Calculated properties

fluorinated anatase TiO2(101), with 5.2 terminal F and 5.2 bridging F per nm², etch step *TiF2 + *O + HF(g) + H2O(g) → *TiF2-F + *O-H + H2O(g) (HF splitting its H-F bond over TiF2 and O, with H2O as the proton's relay), in-plane supercell area: 1.16 nm2 by r²SCAN+rVV10 (remark: the saddle covers only a later part of the step) → titanium-fluorine distance in the transition-state geometry, for the bond that forms 1.99 Å, O-H distance at the transition state (a bond that the reaction forms, shorter of two) 0.98 Å, O-H distance at the transition state (a bond that the reaction forms, longer of two) 1.51 Å, interatomic F-H distance in the activated complex (bond cleaved by the reaction) 3.56 Å, interatomic O-H distance in the activated complex (bond cleaved by the reaction) 1.05 Å, lower bound on the imaginary frequency of the transition state 66 cm^-1